Calculated properties

According to DFT (r2SCAN), Au$_5$ZnSn in P4/mmm has a d$_{NN}$(Au–Zn) of 2.61 Å, a closest Au–Au contact distance of 2.97 Å and a d$_{NN}$(Au–Sn) of 2.99 Å.
According to DFT (r2SCAN), RuIr$_2$Ga$_4$ in I4/mmm has a volume per atom of 15.1 Å³/atom.
At the r2SCAN+rVV10 level, NaEu$_2$Te$_3$ in C2/c shows an abs(m$_{spin}$) on Eu (SOC) of 6.62 Bohr magnetons and a net spin moment with SOC of 13.02 μB per formula unit.
According to hybrid DFT (HSE06), RbAgPuSeS2 in P21/m has a theoretical bandgap energy of 0.46 eV.
At the DFT (r2SCAN) level, BaPt$_6$Ga$_{12}$ in R$\bar{3}$m shows a Ba-5d N(E$_F$) per eV per Ba atom of 0.17, a Pt-5d N(E$_F$) per eV per Pt atom of 0.15, a Ga-4s N(E$_F$) per eV per Ga atom of 0.062 and a Ga-4p N(E$_F$) per eV per Ga atom of 0.17.
At the hybrid DFT (HSE06) level, C10H10BrNS in P-1 shows a theoretical smallest valence-to-conduction band separation at the same k-point of 3.49 eV, a theoretical band gap including spin-orbit coupling of 3.35 eV and a theoretical lowest direct bandgap including spin-orbit interaction of 3.35 eV.
At the DFT (r2SCAN) level, La2Ni2GeSi in P-6m2 shows a width of the photon-energy range with hyperbolic dispersion of 0.00 eV and a mean imaginary part of the interband dielectric function from 800 to 2500 nm of 37.
At the r2SCAN+rVV10 level, Rb$_3$CeSc$_3$Se$_8$ in R$\bar{3}$m shows a theoretical bandgap energy of 1.01 eV.
At the r2SCAN+rVV10 level, K$_2$TlSbCl$_6$ in R3 shows an electron effective mass of 1.50 mₑ.
At the hybrid DFT (HSE06) level, MgCo3P8O24 in C2 shows a theoretical bandgap energy of 4.95 eV.
According to DFT (r2SCAN), LaMgPd$_6$ in P4/mmm has an intensity reflection coefficient at 450 nm of 52 %, an intensity reflection coefficient at 550 nm of 47 %, an intensity reflection coefficient at 633 nm of 48 % and an intensity reflection coefficient at 650 nm of 49 %.
At the r2SCAN+rVV10 level, C$_{24}$H$_{16}$Br$_4$Cu$_2$FeN$_8$ in P$\bar{1}$ shows a bulk modulus of 20 GPa.
At the hybrid DFT (HSE06) level, V2O3F3 in P1 shows a size of the largest magnetic moment inside any vanadium atomic sphere of 0.76 Bohr magnetons and a size of the largest magnetic moment inside any oxygen atomic sphere of 0.12 Bohr magnetons.
At the DFT (r2SCAN) level, Mg$_6$In$_5$Ga in C2/m shows an unscreened Drude plasma energy of 8.04 eV, a lowest unscreened intraband plasma energy over electric-field directions of 7.00 eV, a first (lowest) plasmon energy of 11.60 eV, a −Re(ε)/Im(ε) at a wavelength of 633 nm of 0.78, a total solar absorptance of an opaque surface of 18 % and a T$_{lum}$ (film thickness 10 nm) of 13 %.
At the DFT (r2SCAN) level, RbInW$_2$O$_8$ in P$\bar{3}$m1 shows a principal EFG component V$_{zz}$ at the Rb site of -4.31 ×10²¹ V/m², an asymmetry parameter η of the Rb EFG tensor of 0.00, a Rb NQCC (absolute value) of 13.9 MHz, a position of the highest-frequency peak in the rubidium NQR spectrum of 6.95 MHz, a principal EFG component V$_{zz}$ at the In site of -1.99 ×10²¹ V/m² and an asymmetry parameter η of the In EFG tensor of 0.00.
According to DFT (r2SCAN), BaSr$_3$Au$_2$ in C2/m has a shear modulus of elasticity of 8.9 GPa, a Young's modulus of 23.2 GPa, a Poisson ratio (ν) of 0.30, a mass density of 5.53 g/cm3, a bulk modulus −V(∂P/∂V) of 19.3 GPa and an A$_U$ of 0.52.
At the DFT (r2SCAN) level, Ca7TaSi2N9 in P21/m shows an elastic constant C$_{46}$ of 5.9 GPa.
At the DFT (r2SCAN) level, BaReO$_4$F in C2/m shows an electron effective mass of 3.40 mₑ.
At the DFT (r2SCAN) level, RhTi$_3$Te$_6$ in R$\bar{3}$ shows a Rh-4d N(E$_F$) per eV per Rh atom of 0.82, a Ti-3d N(E$_F$) per eV per Ti atom of 1.09, a Te-5s N(E$_F$) per eV per Te atom of 0.020 and a Te-5p N(E$_F$) per eV per Te atom of 0.18.
At the DFT (r2SCAN) level, HoCuSi in P6$_3$/mmc shows an electronic density of states at the Fermi level N(E$_F$) of 0.36 per eV per atom.
According to hybrid DFT (HSE06), MnP$_2$S$_6$ in C2/c has a theoretical smallest valence-to-conduction band separation at the same k-point of 3.03 eV.
At the r2SCAN+rVV10 level, Fr4H3F in Pm-3m shows an energy separation between the two highest valence bands of 0.00 eV.
According to DFT (r2SCAN), Mg6Ir7Al16 in Fm-3m has a shear modulus of elasticity of 68.9 GPa, a Young's modulus of 178 GPa, a Poisson ratio (ν) of 0.29, a mass density of 6.93 g/cm3, a bulk modulus −V(∂P/∂V) of 140 GPa and an A$_U$ of 0.46.
At the DFT (r2SCAN) level, HfTi3Cu2 in P4mm shows a Hf-5d N(E$_F$) per eV per Hf atom of 0.34, a Ti-3d N(E$_F$) per eV per Ti atom of 0.44 and a Cu-3d N(E$_F$) per eV per Cu atom of 0.058.